Relaxed structures from a DFT study of a free-standing 0.64 nm thick (110) film of OsAl (Pm-3m); 3 atomic layers

They can include metastable forms, forms that only their symmetry keeps from distorting, and reference structures, such as a clean host or a free molecule. Many lattices were held, and may come from another functional.

A film (3 Al and 3 Os atoms), relaxed in PBEsol:
6
Lattice="2.9976 0 0 0 4.2392 0 0 0 19.2" pbc="T T F"
Al 0 0 7.443
Os 1.499 2.12 7.558
Os 1.499 0 9.6
Al 0 2.12 9.6
Os 1.499 2.12 11.642
Al 0 0 11.757

A film (3 Al and 3 Os atoms), relaxed in r2SCAN:
6
Lattice="2.9976 0 0 0 4.2392 0 0 0 19.2" pbc="T T F"
Al 0 0 7.47
Os 1.499 2.12 7.531
Os 1.499 0 9.6
Al 0 2.12 9.6
Al 0 0 11.73
Os 1.499 2.12 11.669
